- Ti$_{3}$GeO$_{8}$ (C222): r2SCAN+U B$_{0}$ 200 GPa